Computed values

compound & symmetry & system & method & remark & net Bader charge on Sr in the ground state [e] \\
\hline
hexagonal La2O3 & P-3m1 & Sr on La's site next to a vacancy of O, charge -1, on the O site with 6 La at 2.73 Å, atom: Sr with 6 O at 2.42 to 2.88 Å, part of the defect & r2SCAN meta-GGA & leaves out electrons in basins with no nucleus & 1.51 \\